* Ba3SrNb2O9 (#194), (0001) plane strained biaxially by +2%: DFT (r2SCAN) energy relative to the unstrained cell 6.507 meV/atom, mean in-plane stress, positive in tension 3.296 GPa
* KCuSe (P4/nmm): CAM-B3LYP computed band gap 4.1 eV
* V6Cr5Tl (Immm): DFT (PBEsol) (remark: without LO-TO splitting) highest zone-center phonon frequency 328 cm-1
* CdSn4Se5 (#87), (001) plane strained biaxially by -1.5%: PET-OMAD-S (machine-learned potential) volume 25 Å³/atom
* PbHg4Se5 (#119): DFT (r2SCAN) volume 32 Å³/atom
* NaBi2TaO6 (#146), R3 configuration, 29% heteroatomic pairs: HSEsol (remark: doubtful: it includes the strain energy of another functional's geometry) energy relative to the R3 order with 100% unlike pairs 44.73 meV/atom
* Rb4HClBr2 (#10): DFT (r2SCAN) (remark: without LO-TO splitting) highest zone-center phonon frequency 463 cm-1
* VTiAs2 (#26): DFT (PBEsol) elastic Debye temperature 472.3 K